At the LAK on r²SCAN geometries level, an O atom (bonded to 3 Ga; 3.01 Å from the defect) at interstitial H (charge +1; as a hydroxyl; nearest metals Ga at 2.4 Å, Ga at 2.5 Å, Ga at 2.5 Å, Ga at 2.7 Å and Ga at 2.8 Å) in Ga2O3 with an amorphous structure (remark: such values missed their lab check; a learned potential made the glass) shows a ¹⁷O quadrupolar coupling constant C_Q of 4.20 MHz.
According to r²SCAN with semicore states, an O atom (bonded to 2 In and 2 Zn at 1.95 to 2.24 Å) in amorphous mixed oxide of indium, gallium and zinc in the atomic proportions 5:1:6 (defect-free, quenched sample 2) (remark: such values missed their lab check; a learned potential made the glass) has a ¹⁷O quadrupolar coupling constant C_Q of -2.43 MHz.